* BaSnS2 [P21/c]: DFT (PBE) enthalpy of formation -1.32 eV per atom
* rock-salt CsF [Fm-3m]: vdW-DF2 enthalpy of formation -2.93 eV per atom; vs lab value: formation enthalpy -132.3 kcal/mol (298 K)